Computed values

When NbO₆Sr₂Ti [P4/mmm] (biaxial ε∥ = +4.5%, (100) plane) is calculated with r2SCAN, the density of electronic states g(E) within roughly 0.2 eV on either side of the Fermi level is 0.212 states/eV per atom.